DFT results

tetragonal perovskite HfO₃Sr (+0.75% strain applied along the [100] axis) was studied in PBE, where its wavenumber of the lowest-lying optical phonon at the Brillouin zone centre (negative if imaginary) equals -82.45 cm⁻¹, its average high-frequency dielectric constant equals 4.368 and its long-wavelength index of refraction (isotropic average) equals 2.090.

o-HfO₂ (Pca2₁) was studied in PBE, where its wavenumber of the lowest-lying optical phonon at the Brillouin zone centre (negative if imaginary) equals 116.4 cm⁻¹, its average high-frequency dielectric constant equals 4.992 and its long-wavelength index of refraction (isotropic average) equals 2.234. When HfO2 (phase not stated) is measured, the electronic permittivity is 4 (refractive index squared) and the refractive index is 1.95 (infrared).